PET-OMAD-S (machine-learned potential) run on eta-AuSn4 (Ccce) finished: energy of formation = -0.11 eV per atom [experiment: AuSn4 (η, PtSn4 type, Aea2): formation enthalpy = -39.5 kJ/mol, or -0.0819 eV/atom]
LDA run on CuAgPdSn (Pm, #6), superlattice with 1/1 periodicity (remark: doubtful: it includes the strain energy of another functional's geometry) finished: energy of formation = -0.18 eV per atom
PBEsol run on ordered Hf0.5Zr0.5V2 (F-43m, #216), superlattice with 1/1 periodicity finished: energy of formation = 0.03 eV per atom
PET-MAD-S 1.6 (machine-learned potential) run on ZrNbSi2 (Immm, #71) finished: energy of formation = -0.42 eV per atom
PBE+D3(BJ) run on Rb2Li2SeS (P21/m), 2 + 2 superlattice (remark: doubtful: it includes the strain energy of another functional's geometry) finished: energy of formation = -1.28 eV per atom
PBE run on Cr2RhCo (Fm-3m) (remark: doubtful: it includes the strain energy of another functional's geometry) finished: energy of formation = 0.19 eV per atom
PBEsol run on Cd4AsPCl2 (Pm, #6), superlattice with 1/1 periodicity finished: energy of formation = -0.32 eV per atom
RPBE run on Ni2In-type MnNiSi (remark: doubtful: it includes the strain energy of another functional's geometry) finished: energy of formation = -0.37 eV per atom